DFT results

compound & symmetry & theory & theoretical band gap E_g [eV] \\
\hline
Bi₆O₁₂W & R3̄ & HSE & 3.57 \\